{"formula": "Co on Mo at the coincident-site interface of tetragonal MoSi₂ (110) and β Si₃N₄ (0001)", "case": "areal solute density 1/0.53 nm⁻², commensurate 3:1 surface cells, θ = 29.9°, ε(Si₃N₄) = 3.1%, 2.8%", "xc": "r2SCAN", "remark": "not checked against measurements; an idealized interface, with no sites tried inside the Si3N4; the fracture surfaces are metastable", "substitutional-solute segregation energy to the MoSi₂ fracture surface from bulk MoSi₂ (negative for favorable segregation) [eV]": -2.39}